First-principles data

Crystal & Space group & Functional & net magnetic moment μ [μ_B/atom] \\
\hline
FeIr4Ge3 & P4/mmm & DFT-r2SCAN & 0.52 \\